Computed values

Task: estimate the HSE result for vanadium (V, which isn't a vacancy) on Al's site in InAlP2 in P-4m2 (remark: this method missed its lab check on levels).
Answer: luminescence band width at 300 K for capture of a hole by the defect with charge -1 0.28 eV

Q: What does DD-RSH-CAM give for Ag on Sc's site in cubic Sc2O3 in Ia-3 (on the 8a site with 6 O neighbours at a mean 2.12 Å)?
A: The luminescence band width at 300 K for capture of an electron by the defect with charge -1 is 0.76 eV.